DFT results

| Compound | Space group | Theory | Energy of formation [eV per atom] | experiment |
|---|---|---|---|---|
| CaF2 | Pnma | PBEsol | -3.91 | CaF2 (fluorite, Fm-3m): formation enthalpy -1215 kJ/mol, or -4.198 eV/atom (298 K) |
| Ba4SiGe3O12 | P1 | PBEsol | -2.51 | - |